Simulation summary

compound, space group, system, functional, remark, result
L12 MnNi3, Pm-3m, "(100) surface, ending in MnNi over 2 Ni", r2SCAN meta-GGA, -, work function 4.51 eV
InP, -, O_P, HSE06 hybrid DFT, shallow levels aren't counted, highest stable charge 1 e; lowest stable charge 0 e